Relaxed structures from a DFT study of Ru(acac)3 adsorbed on Al-terminated RuAl(100) precovered with 4.3 C2H5 per nm²

They can include metastable forms and reference structures, such as a clean host or a free molecule. Learned potentials proposed many of the starting structures, and made any amorphous part.

A slab (Al72C29H56O6Ru55, net moment 1 μB), relaxed in rev-vdW-DF2 with the first 72 atoms held:
218
Lattice="12.6974 0 0 0 12.6974 0 0 0 32.5" pbc="T T F"
Al 0 0 6
Al 4.233 0 6
Al 8.465 0 6
Al 2.116 2.116 6
Al 6.349 2.116 6
Al 10.581 2.116 6
Al 0 4.233 6
Al 4.233 4.233 6
Al 8.465 4.233 6
Al 2.116 6.349 6
Al 6.349 6.349 6
Al 10.581 6.349 6
Al 0 8.465 6
Al 4.233 8.465 6
Al 8.465 8.465 6
Al 2.116 10.581 6
Al 6.349 10.581 6
Al 10.581 10.581 6
Ru 2.116 0 7.496
Ru 6.349 0 7.496
Ru 10.581 0 7.496
Ru 0 2.116 7.496
Ru 4.233 2.116 7.496
Ru 8.465 2.116 7.496
Ru 2.116 4.233 7.496
Ru 6.349 4.233 7.496
Ru 10.581 4.233 7.496
Ru 0 6.349 7.496
Ru 4.233 6.349 7.496
Ru 8.465 6.349 7.496
Ru 2.116 8.465 7.496
Ru 6.349 8.465 7.496
Ru 10.581 8.465 7.496
Ru 0 10.581 7.496
Ru 4.233 10.581 7.496
Ru 8.465 10.581 7.496
Al 0 0 8.993
Al 4.233 0 8.993
Al 8.465 0 8.993
Al 2.116 2.116 8.993
Al 6.349 2.116 8.993
Al 10.581 2.116 8.993
Al 0 4.233 8.993
Al 4.233 4.233 8.993
Al 8.465 4.233 8.993
Al 2.116 6.349 8.993
Al 6.349 6.349 8.993
Al 10.581 6.349 8.993
Al 0 8.465 8.993
Al 4.233 8.465 8.993
Al 8.465 8.465 8.993
Al 2.116 10.581 8.993
Al 6.349 10.581 8.993
Al 10.581 10.581 8.993
Ru 2.116 0 10.489
Ru 6.349 0 10.489
Ru 10.581 0 10.489
Ru 0 2.116 10.489
Ru 4.233 2.116 10.489
Ru 8.465 2.116 10.489
Ru 2.116 4.233 10.489
Ru 6.349 4.233 10.489
Ru 10.581 4.233 10.489
Ru 0 6.349 10.489
Ru 4.233 6.349 10.489
Ru 8.465 6.349 10.489
Ru 2.116 8.465 10.489
Ru 6.349 8.465 10.489
Ru 10.581 8.465 10.489
Ru 0 10.581 10.489
Ru 4.233 10.581 10.489
Ru 8.465 10.581 10.489
Al 0 4.236 11.95
Al 8.467 0.001 11.953
Al 2.124 2.112 11.982
Al 6.346 2.125 11.979
Al 10.58 2.112 11.965
Al 4.236 4.235 11.955
Al 8.466 4.232 11.954
Al 6.346 6.346 11.986
Al 2.114 6.357 12.001
Al 10.579 6.356 11.987
Al 0.007 8.465 11.964
Al 4.225 8.466 11.962
Al 8.466 8.463 11.955
Al 2.109 10.575 11.996
Al 6.344 10.582 11.967
Al 10.588 10.575 11.98
Al 0 12.694 11.956
Al 4.232 12.693 11.956
Ru 2.121 0.003 13.512
Ru 6.352 0.031 13.506
Ru 0.029 2.114 13.503
Ru 4.237 2.111 13.505
Ru 8.44 2.116 13.517
Ru 2.116 4.226 13.493
Ru 6.357 4.239 13.506
Ru 10.58 4.258 13.501
Ru 8.461 6.346 13.515
Ru 12.691 6.349 13.514
Ru 4.23 6.353 13.517
Ru 6.344 8.44 13.507
Ru 2.119 8.464 13.546
Ru 10.581 8.463 13.513
Ru 4.198 10.583 13.527
Ru 8.492 10.582 13.509
Ru 12.692 10.581 13.515
Ru 10.577 12.666 13.522
Al 10.586 2.119 14.725
Al 0.002 4.233 14.742
Al 4.234 4.232 14.729
Al 8.461 8.46 14.748
Al 6.348 10.584 14.726
Al 0.004 -0.001 14.75
Al 4.239 0.005 14.768
Al 8.459 -0.001 14.768
Al 8.466 4.236 14.767
Al 0 8.461 14.761
Al 4.23 8.462 14.782
Al 2.148 2.12 15.04
Al 6.331 2.16 15.044
Al 2.111 6.32 15.044
Al 6.349 6.329 15.044
Al 10.572 6.366 15.042
Al 10.604 10.549 15.062
Al 2.078 10.593 15.068
H 8.753 4.771 17.049
C 2.193 2.194 17.057
C 6.23 2.156 17.054
C 1.948 6.113 17.051
C 10.375 6.272 17.054
C 6.223 6.4 17.063
H 4.407 7.634 17.103
C 10.593 10.47 17.081
C 1.919 10.861 17.065
H 4.858 0.458 17.163
H 1.293 5.234 17.216
H 1.537 11.895 17.184
H 2.768 3.101 17.325
H 0.46 7.7 17.343
H 2.792 1.345 17.435
H 5.511 2.944 17.355
H 0.215 3.064 17.446
H 10.361 4.117 17.426
H 5.788 5.44 17.403
H 9.79 7.154 17.377
H 5.908 8.532 17.442
H 8.649 9.511 17.436
H 11.193 9.589 17.383
H 1.109 10.215 17.449
H 6.546 0.033 17.504
H 7.193 2.465 17.502
H 2.925 5.818 17.482
H 7.236 6.436 17.502
H 11.363 6.383 17.535
H 4.016 11.296 17.55
H 8.595 11.278 17.52
H 11.158 11.343 17.46
H 0.263 1.298 17.561
C 9.715 4.998 17.574
C 5.4 7.566 17.604
C 5.79 0.825 17.653
H 9.364 1.465 17.695
C 0.845 2.213 17.775
C 1.39 7.314 17.81
H 2.1 8.152 17.816
C 9.225 10.402 17.763
H 3.522 9.653 17.946
C 3.171 10.697 17.929
H 10.914 2.016 18.412
C 10.025 1.398 18.578
H 9.438 5.033 18.642
H 10.33 0.345 18.672
H 5.572 0.877 18.731
H 5.17 7.495 18.683
H 0.934 2.287 18.875
H 1.133 7.091 18.862
H 9.285 10.353 18.865
H 3.012 11.003 18.978
H 5.938 10.455 19.194
H 3.661 3.416 19.344
H 4.885 4.673 19.58
C 9.265 1.818 19.806
O 8.219 1.109 20.043
C 4.15 4.044 20.106
H 10.621 3.398 20.235
C 5.953 10.171 20.258
H 6.413 9.18 20.356
O 5.831 2.479 20.599
C 9.713 2.903 20.577
H 3.393 4.681 20.58
H 4.906 10.126 20.59
C 6.697 11.224 21.034
C 4.861 3.164 21.099
O 6.138 12.377 21.053
H 8.234 9.855 21.593
Ru 7.09 1.342 21.67
C 9.095 3.444 21.719
C 7.907 10.891 21.676
H 10.593 5.01 21.874
O 8.03 2.996 22.283
C 4.435 3.119 22.433
C 9.682 4.666 22.377
H 8.938 5.478 22.37
C 8.684 11.737 22.475
O 8.456 0.292 22.681
H 3.59 3.752 22.7
H 10.779 11.786 22.906
H 10.069 10.142 22.977
C 9.893 11.202 23.195
O 5.936 1.48 23.316
C 4.954 2.29 23.447
H 9.908 4.445 23.43
H 9.762 11.331 24.28
C 4.328 2.302 24.817
H 3.458 2.965 24.87
H 4.026 1.281 25.091
H 5.076 2.626 25.556
